[rev-vdW-DF2] Ru(chd)(CO)3 adsorbed on Al-terminated RuAl(100) precovered with 22.3 Ru per nm², 1.61 nm² cell, chd: 1,3-cyclohexadiene (remark: the surface itself rearranges; the layer rearranges into a higher form than its reference, and a lower one may exist; an adsorbate's ring lies on the surface, and has nearly left its metal; it may split as it lands; the search may have missed a lower arrangement of the layer): shortest bond from adsorbate Ru to surface Ru = 2.65 Å, shortest bond from adsorbate C to surface Ru = 1.97 Å, shortest bond from adsorbate H to surface Ru = 1.80 Å, shortest bond from adsorbate O to surface Ru = 2.26 Å, longest C-C bond length within the adsorbate = 1.52 Å, longest Ru-C bond length within the adsorbate = 2.26 Å